Computed values

| Compound | Space group | System | Method | Result |
|---|---|---|---|---|
| hexagonal SrPdSb | P63/mmc, no. 194 | - | MS1 | electronic density of states near the Fermi level (within about 0.2 eV) 0.847 states/eV per atom |
| orthorhombic TiNiCu4Al2 | Pmmm, no. 47 | -1% (010) biaxial strain | PBEsol | electronic density of states near the Fermi level (within about 0.2 eV) 0.608 states/eV per atom; strain energy per atom 1.765 meV/atom; average in-plane stress (σ_xx + σ_yy)/2 (tensile > 0) -2.163 GPa |